Calculated properties

HSE06 predicts that a substitutional N dopant neighboring a substitutional N dopant (NC–NC) in diamond (carbon) (charge +1, spin 1/2, about D3d symmetry, nucleus: C with 4 C at 1.53 to 1.54 Å, 2.37 Å from the atom with the most spin, mean of 6 alike) has a principal ¹³C hyperfine value (smallest in size) of 10.2 MHz, a principal ¹³C hyperfine value (middle in size) of 10.5 MHz, a principal ¹³C hyperfine value (largest in size) of 17.0 MHz and a core-polarization part of the isotropic ¹³C hyperfine coupling of -1.72 MHz. HSE06 predicts that a Si antisite on the C site neighboring O in an interstitial position (Si_C–O_i) in 4H-carborundum [P6_3mc] (4H polytype, charge -1, spin 1/2, on the hexagonal site of C, about Cs symmetry, nucleus: C with 4 Si at 1.88 to 1.89 Å, 3.22 Å from the atom with the most spin) (remark: this charge is never the stable one) has a principal ¹³C hyperfine value (smallest in size) of 26.4 MHz, a principal ¹³C hyperfine value (middle in size) of 26.6 MHz, a principal ¹³C hyperfine value (largest in size) of 39.1 MHz and a core-polarization part of the isotropic ¹³C hyperfine coupling of -3.67 MHz.